DFT results

1L-lead(II) oxide/1L-molybdenum ditelluride | r2SCAN+rVV10 with HSE06 band edges | ΔE_c (top layer relative to the bottom layer): 1.81 eV